{"compound": "CaYNi2As2 (calcium yttrium nickel arsenide)", "space_group": "P-3m1", "system": "Na_Ca, 1 in 4", "method": "DFT-LDA", "remark": "doubtful: it includes the strain energy of another functional's geometry", "substitutional energy [eV]": 1.90}
{"compound": "Pd5Si", "space_group": "Cmcm", "system": "Al substituting for Si, 1 in 6", "method": "r2SCAN meta-GGA", "substitutional energy [eV]": -0.46}
{"compound": "Ti6Pt7Al16 intermetallic", "space_group": "Fm-3m", "system": "Zr_Ti, 1 in 6", "method": "DFT (PBEsol)", "substitutional energy [eV]": -0.53}
{"compound": "V2HfTa2C5", "space_group": "R3m", "system": "N substituting for C (next to 3 Hf and 3 Ta), 1 in 20", "method": "OFR2", "remark": "doubtful: it includes the strain energy of another functional's geometry", "substitutional energy [eV]": -1.42}
{"compound": "CrAg3S4 (chromium silver sulfide)", "space_group": "I-42m", "system": "Sb_S, 1 in 16", "method": "vdW-DF-C09", "remark": "doubtful: it includes the strain energy of another functional's geometry", "substitutional energy [eV]": 1.97}
{"compound": "Sc2GeTe", "space_group": "R3m", "system": "Se_Te, 1 in 7", "method": "HSE06 hybrid DFT", "remark": "doubtful: it includes the strain energy of another functional's geometry", "substitutional energy [eV]": -0.59}
{"compound": "ZrCuSn", "space_group": "P-6m2", "system": "As substituting for Sn, 1 in 12", "method": "SOGGA", "remark": "doubtful: it includes the strain energy of another functional's geometry", "substitutional energy [eV]": -0.22}
{"compound": "WPt6Cu intermetallic", "space_group": "P4/mmm", "system": "Co_Pt (next to 4 Cu and 8 Pt), 1 in 24", "method": "DFT (PBEsol)", "substitutional energy [eV]": 0.60}
{"compound": "CrMnIrSi (chromium manganese iridium silicide)", "space_group": "F-43m", "system": "As_Si, 1 in 8", "method": "PET-OMat-S (machine-learned potential)", "substitutional energy [eV]": 1.49}
{"compound": "FeAl3Si2 (iron aluminum silicide)", "space_group": "I4cm", "system": "Co_Fe, 1 in 4", "method": "HSE06 hybrid DFT", "remark": "doubtful", "substitutional energy [eV]": -0.68}
{"compound": "V5MoSi2 (vanadium molybdenum silicide)", "space_group": "P-4m2", "system": "Fe_V (site 1 of 2), 1 in 20", "method": "DFT (PBEsol)", "substitutional energy [eV]": -0.26}
{"compound": "HfRh4Zn2Al intermetallic", "space_group": "P4/mmm", "system": "Pt_Rh, 1 in 16", "method": "SevenNet-l3i5 (machine-learned potential)", "substitutional energy [eV]": -0.15}
{"compound": "NbIr intermetallic", "space_group": "Pmma", "system": "Ga_Ir (site 1 of 2), 1 in 12", "method": "AM05", "remark": "doubtful: it includes the strain energy of another functional's geometry", "substitutional energy [eV]": 0.40}
{"compound": "Pb2OClI", "space_group": "C2/m", "system": "F_O, 1 in 6", "method": "SevenNet-0 (machine-learned potential)", "substitutional energy [eV]": -1.00}
{"compound": "SbTe", "space_group": "P-3m1", "system": "Ti_Sb (site 3 of 3), 1 in 18", "method": "rVV10", "remark": "doubtful", "substitutional energy [eV]": 1.08}
{"compound": "orthorhombic barium disilicide", "system": "Zn_Si (site 1 of 3), 1 in 32", "method": "HSE06 hybrid DFT", "substitutional energy [eV]": 1.23}
{"compound": "Ir3Zn7 intermetallic", "space_group": "P-1", "system": "Ni_Zn (site 4 of 4), 1 in 21", "method": "r²SCAN+rVV10", "substitutional energy [eV]": -0.01}
{"compound": "L12 VCo3", "system": "Ag_Co, 1 in 24", "method": "PET-OMat-S (machine-learned potential)", "substitutional energy [eV]": 1.78}
{"compound": "SrNi2Ge", "space_group": "P63/mmc", "system": "Pd substituting for Ni, 1 in 16", "method": "r2SCAN meta-GGA", "substitutional energy [eV]": -0.41}
{"compound": "CuAl7", "space_group": "P4/mmm", "system": "Ag substituting for Cu, 1 in 8", "method": "DFT-LDA", "remark": "doubtful: it includes the strain energy of another functional's geometry", "substitutional energy [eV]": 0.26}
{"compound": "ZrIrP (zirconium iridium phosphide)", "space_group": "P31m", "system": "Ru_Ir, 1 in 9", "method": "r²SCAN+rVV10", "remark": "doubtful: it includes the strain energy of another functional's geometry", "substitutional energy [eV]": -0.20}
{"compound": "Ca3Sc3ZnS8 (calcium scandium zinc sulfide)", "space_group": "R-3m", "system": "N_S (6-fold site), 1 in 16", "method": "PET-OMAD-S (machine-learned potential)", "substitutional energy [eV]": 0.94}
{"compound": "NiCo2Se4 (nickel cobalt selenide)", "space_group": "I41/amd", "system": "P_Se, 1 in 16", "method": "DFT (PBEsol)", "substitutional energy [eV]": 0.19}
{"compound": "Sb2AsS2", "space_group": "C2/m", "system": "Ni_Sb (3-fold site), 1 in 12", "method": "SevenNet-0 (machine-learned potential)", "remark": "doubtful: it includes the strain energy of another functional's geometry", "substitutional energy [eV]": 0.73}